Calculated properties

crystal & system & functional & remark & result \\
\hline
O on N's site in a stack of amorphous ZrO₂ between TiN(001) electrodes & electrode site coordinated to 6 Ti, 4.2 Å in from interface 1, density per area 8.6×10¹³ cm⁻² & r2SCAN meta-GGA & one site in one model; the oxide holds a little charge at the Fermi level; only its sign was checked against measurements & shift of the electron barrier (positive if the effective work function rises) -0.02 eV \\
fcc Cu(111) / 4 atomic planes of W2N (fcc metal with ordered N in half of its octahedral holes)(001) / fcc Cu(111) junction & stacking sequence from the bottom, 10:3:10 surface-cell match, coherency strain at most 1.4%, relative azimuthal rotation of close-packed rows between neighbours 14° then 14°, twin relationship between the leads & r2SCAN meta-GGA & this method missed its lab check; an idealized interface & work of adhesion (between the W2N and the upper Cu) 2.72 J/m² \\
ZnO & V(Zn)-Li(Zn) associate, lowest-energy configuration for each charge state & DD-r²SCAN & not checked against measurements & lowest principal value of the elastic dipole (positive if it expands the crystal) (charge -1, Fermi level at the valence band top) 0.3 eV; middle principal value of the elastic dipole (positive if it expands the crystal) (charge -1, Fermi level at the valence band top) 0.6 eV; highest principal value of the elastic dipole (positive if it expands the crystal) (charge -1, Fermi level at the valence band top) 1.2 eV \\
the gas-phase reaction AsMe2(SiMe3) → AsMe2 + SiMe3 & - & ωB97M(2)//PBE0-D3(BJ) & - & bond dissociation enthalpy at 298 K 282.6 kJ/mol \\